DFT results

Q: What does AM05 give for Bi2Mg2NaK in P4mm, tetragonal?
A: The calculated band gap is 0.22 eV.